First-principles data

MACE-MPA-0 (machine-learned potential) run on (11-20)-oriented Ti2CO surface [R-3m], film 7.5 angstroms in thickness finished: surface formation energy = 2.67 J m⁻²
DFT (PBE) run on IrNiSi2 [Pmc21] finished: V/N = 13.4 A^3/atom
DFT (PBEsol) run on AuCuAl4 [I422], Al_Cu⁰, 24-atom cell, μi = μi(pure element) finished: formation energy = 0.48 eV
DFT-LDA run on TiNbCo4 [F-43m], Au substituting for Co, 1 in 16 finished: energy of substitution = 1.06 eV